| Compound | Space group | Case | Functional | Remark | Common logarithm of the permeability coefficient in atoms per metre per second at 100 °C | Common logarithm of the permeability coefficient in atoms per metre per second at 400 °C | Common logarithm of the permeability coefficient in atoms per metre per second at 800 °C |
|---|---|---|---|---|---|---|---|
| wolfram (W) | Im-3m, No. 229 | O_i diffusion, under 1 bar each of H2O and H2, as if the solution stayed dilute and no compound formed | r2SCAN+rVV10 + harmonic transition-state theory on rescaled r2SCAN geometries and vibrations | the same calculation in r2SCAN missed its lab check on diffusivities | -23.8 | -4.2 | 5.1 |
| copper dialuminide (CuAl2) | I4/mcm, No. 140 | C_i diffusion, in the fastest direction, along [001], under 1 bar each of CH4 and H2, as if the solution stayed dilute and no compound formed | r2SCAN+rVV10 + harmonic transition-state theory on rescaled r2SCAN geometries and vibrations | not checked against measurements | -10.0 | 7.0 | 15.1 |